Simulation summary

L10 TiAl, +2.4% isotropic strain within the (100) plane by DFT (PBEsol) -> lowest zone-centre optic mode frequency (negative when imaginary) 251.4 cm-1